Calculated properties

* amorphous In-Ga-Zn oxide (In:Ga:Zn = 4:2:3), O atom (bonded to 2 In, 1 Ga and 1 Zn at 1.86 to 2.41 Å), defect-free, quenched sample 6: r²SCAN (remark: such values missed their lab check; a learned potential made the glass) C_Q(¹⁷O) 1.63 MHz, η (EFG) 0.39
* amorphous ternary oxide containing gallium and zinc in a mole ratio of 5 to 1, Ga atom (bonded to 5 O; 3.40 Å from the defect) at an O vacancy holding one H (charge +1; as H on metal; the missing O was bonded to 2 Ga and 1 Zn; nearest metals Ga at 1.9 Å, Ga at 2.0 Å, Ga at 3.2 Å, Ga at 3.3 Å and Zn at 3.5 Å): HSE06 on r2SCAN geometries (remark: such values missed their lab check; a learned potential made the glass) ⁷¹Ga quadrupole coupling constant (C_Q) 13.0 MHz
* silicon-I, substitutional Mg atom (Mg_{Si}), charge -2: HSE magnesium–silicon distance for the 4 closest silicon neighbors 2.48 Å, longitudinal force constant Φ_L(Mg–Si) for the 4 Si atoms nearest to Mg 6.5 eV/Å²
* scission of the Si-N bond of Si(NHSiH3)F2-NHSiH3 (a Si3N4 model cluster) by OH⁻ in aqueous solution, 3 further explicit waters, etchant at 1 mol/L, an alternative to the lowest path found, associative path: PBE0-D3(BJ)/SMD//B3LYP-D4 (remark: this method missed its lab check; ωB97M-V's Si-N barriers are far below those from measured etch rates) Gibbs free energy barrier at 25 °C (largest rise from the reactants or any preceding minimum) 50.0 kJ/mol
* amorphous HfO2/amorphous Al2O3 heterostructure, mean line of the regular O atoms inside the amorphous HfO2 in a stack: PBEsol on HSE06 geometries (remark: one small model of the interface) std. dev. over atoms of the initial-state O 1s BE shift 0.29 eV
* decomposition of adsorbed Al(Me-amd)Cl to adsorbed AlCl and adsorbed Me-amd on Al3Sc(111) terminated by both Al and Sc, Me-amd: N,N'-dimethylacetamidinate: r2SCAN+rVV10//rev-vdW-DF2 (remark: this method puts whole depositions too far uphill) ΔE of reaction with adsorbates at infinite separation 0.12 eV
* amorphous TiO2 with 4.1 OH per nm², reaction Ru(acac)3 → Ru(acac)2* + acac* (Ru(acac)3 = tris(acetylacetonato)ruthenium), 1.46 nm² cell, gas at 10 Pa: transition-state theory on optB88-vdW//r2SCAN+rVV10 (remark: r2SCAN+rVV10 missed its lab check on sticking probabilities; a lower, reacted state exists; one patch of a glass that a learned potential made; the product can fall back, so it assumes a further step that takes 1 s; with estimated vibrations) log10(r_net / s⁻¹) per site at 150 °C, competing reactions neglected -7.0, log10(r_net / s⁻¹) per site at 250 °C, competing reactions neglected -7.0, log10(r_net / s⁻¹) per site at 350 °C, competing reactions neglected -8.6, log10(r_net / s⁻¹) per site at 450 °C, competing reactions neglected -9.8
* aqueous cleavage of the Si-C bond of Si(OH)3-CH2SiH3 (a cluster model of SiC or SiCO) by HF with H3O⁺, 3 further explicit waters, etchant at 1 mol/L, its parts already together, an alternative to the lowest path found, direct path with no adduct: ωB97M-V/SMD//B3LYP-D4 (remark: this method missed its lab check) Gibbs free energy barrier at 25 °C (largest rise from the reactants or any preceding minimum) 149.8 kJ/mol
* F at the Σ5 (310)[001] symmetric tilt grain boundary in fcc Rh, most stable site, one solute atom per 0.91 nm²: r²SCAN d_min(F-Rh) at the F solute 2.09 Å, Bader charge of the F solute -0.69 e, Voronoi cell volume of the F solute 12.9 Å3
* initial complex formed by ScCl3 and SiH4 en route to Sc(SiH3)Cl2 and HCl via gas-phase silylation, singlet: ωB97X-D3(BJ) ΔS(298 K, 1 bar) relative to separated reactants -109.4 J/(mol K), bond length d_Sc–H of the additional bond between the two reacting species 2.09 Å, Mayer bond order of the extra scandium–hydrogen bond connecting the two reactant fragments 0.23, total Hirshfeld charge of the reactant 1 fragment -0.19 e
* amorphous InGaZnO4 of low density (5.24 g/cm³), Zn atom (neighbours O at 1.87, 1.88 and 1.92 Å; nearest metal In at 3.02 Å; 2.2 Å from the defect) at an O vacancy (charge +2; the missing O was bonded to 1 In, 1 Ga and 1 Zn; nearest metals In at 2.2 Å, Zn at 2.2 Å, Ga at 2.8 Å, Zn at 3.1 Å and In at 3.5 Å): r2SCAN ΔSCF (remark: not checked against measurements; a learned potential made the glass; includes a lasting rearrangement of the glass; without the cell's charged background, about 0.2 eV higher per unit of positive charge) Zn 2p core-level shift (CLS) from the mean Zn binding energy in the pristine film 0.77 eV
* CaF2 (calcium fluoride) (space group Fm-3m), Ca-site Ga (Ga_{Ca}): r2SCAN with HSE06 band edges (remark: the host's gap may be too narrow; this method missed its lab check) (+/-) thermodynamic transition level above the valence band edge 5.75 eV, (+/-) thermodynamic transition level below the conduction band edge 3.70 eV
* cyclo[CCCH(O)CHCHCH]* on Ru(10-11): RPBE//rev-vdW-DF2 (remark: the same calculation in rev-vdW-DF2 missed its lab check) E_f [H2O(g)/CH4(g)/H2(g) reference] 8.15 eV
* gaseous BMe2(SH): PBE0-D3(BJ) d_B-C (central atom-ligand bond) 1.566 Å, d_B-S (central atom-ligand bond) 1.796 Å, IAO atomic charge at the B center 0.20 e, q_Bader(B), central atom 1.93 e
* a single Ag adatom on bare AlN(10-10), unreacted with the surface: rev-vdW-DF2 (remark: the same calculation in r2SCAN+rVV10 missed its lab check) adsorption energy relative to the isolated gas-phase atom (positive = exothermic) 1.44 eV
* amorphous ternary oxide containing indium and gallium in a mole ratio of 1 to 5, Ga atom (bonded to 4 O; to 5 O without the defect; 3.90 Å from the defect) at interstitial H (charge -1; as H on metal; nearest metals Ga at 1.7 Å, In at 2.3 Å, Ga at 2.5 Å, In at 2.8 Å and In at 3.1 Å): HSE06 on r2SCAN geometries (remark: such values missed their lab check; a learned potential made the glass; usually not the lowest form at this charge) ⁷¹Ga quadrupole coupling constant (C_Q) -28.7 MHz
* a-SiO2 with a surface OH coverage of 4.1 per nm², reaction O-H* + MoO2Cl2 → O-MoO2Cl* + HCl at a full inhibitor layer of methanesulfonic acid (bound by MeSO3H + OH* → CH3SO3* + H2O; 3.4 per nm²), 1.45 nm² cell, gas at 10 Pa: transition-state theory on r2SCAN+rVV10 (remark: not checked against measurements; one patch of a glass that a learned potential made; the slab has a lower form; with estimated vibrations) log10(r_net / s⁻¹) per site at 250 °C, competing reactions neglected -14.8, log10(r_net / s⁻¹) per site at 400 °C, competing reactions neglected -11.6, log10(r_net / s⁻¹) per site at 550 °C, competing reactions neglected -9.5
* zinc-blende GaP (space group F-43m), O on P's site next to a vacancy of Ga, in its lowest form at each charge: r²SCAN (remark: not checked against measurements) (0/-) thermodynamic transition level above the valence band edge 0.34 eV, pressure derivative of the (0/-1) level position above the valence-band maximum -15 meV/GPa, pressure coefficient of the depth of the (0/-1) charge transition level below the conduction band edge -4 meV/GPa
* amorphous ternary oxide containing indium and gallium in a mole ratio of 1 to 1, H atom (neighbours In at 1.81 Å (which has 5 O), In at 1.99 Å (5 O); nearest O at 2.65 and 2.88 Å) at an O vacancy holding one H (charge +1; as H on metal; the missing O was bonded to 3 In; nearest metals In at 2.0 Å, In at 2.2 Å, In at 2.5 Å, Ga at 3.4 Å and In at 3.4 Å): LAK on r2SCAN geometries (remark: such values missed their lab check, which had only other elements; a learned potential made the glass) C_Q(²H) 0.071 MHz, η (EFG) 0.16
* SiHCl on the Sc/Si-terminated ScSi(010) surface (c < a < b setting): rev-vdW-DF2 (remark: this method missed its lab check; some starts fell apart, so it may be short-lived) E_f [SiH4(g)/HCl(g)/H2(g) reference] -1.65 eV
* water attack facilitated by H3PO4(aq) on the SiN_x model cluster Si(NH2)(OH)2-N(SiH3)2 with rupture of the Si–N bond, 3 further explicit waters, etchant at 1 mol/L, associative path: ωB97M-V/SMD//B3LYP-D4 (remark: this method missed its lab check; ωB97M-V's Si-N barriers are far below those from measured etch rates) gas-phase electronic component of the free-energy barrier at 25 °C 102.6 kJ/mol, continuum solvation contribution to the Gibbs energy of activation at 25 °C -76.4 kJ/mol, ΔZPE‡ at 25 °C 0.0 kJ/mol, thermal enthalpy contribution to the Gibbs free energy of activation at 25 °C 0.4 kJ/mol, entropy term (-TΔS) of the free energy barrier at 25 °C 0.3 kJ/mol
* CuAu-ordered AlAs2Ga, interstitial K atom (K_{i}), an ordered alloy, in the growth that favours it most, with chemical potentials relative to the elements of -0.83 eV for K: r2SCAN with HSE06 band edges (remark: a lower state may be missing; not checked against measurements) energy of formation for net charge +1 with the electron chemical potential at the VBM 2.50 eV, formation energy for E_F in the middle of the band gap 3.43 eV
* rutile magnesium fluoride, F-site Si (Si_{F}): DD-RSH-CAM r_min(Si–Mg), charge state q = -3 2.41 Å, displacement of Si from the lattice site in charge state -3 1.37 Å
* amorphous indium gallium zinc oxide with an atomic ratio of In:Ga:Zn = 1:2:1, O atom (bonded to 2 Ga and 1 Zn at 1.82 to 2.07 Å), defect-free, quenched sample 1: r2SCAN with semicore states (remark: such values missed their lab check; a learned potential made the glass) C_Q(¹⁷O) 5.58 MHz